Within HSE06 ΔSCF on r2SCAN+rVV10 geometries, a C atom (in C7H12HfN; bonded to H, 2 C and Hf; one of 5 alike) of the adsorbed product of the step O-Hf(C5H5)(NMe2)2* + H2 → O-HfH(C5H5)(NMe2)* + HNMe2 (earlier: HfCp(NMe2)3 binds at O-H and loses NMe2 as HNMe2) on (101)-oriented α-cristobalite SiO$_{2}$ with a single-silanol surface concentration of 4.9 × 10¹⁴ cm⁻² (adsorbed at an areal density of 0.61/nm²) (remark: not checked against measurements; the product may have lower forms) is found to have a BE(C 1s) − BE(C 1s of C bonded to H, 2 C and Hf in gaseous HfCp(NMe2)3) of 0.41 eV.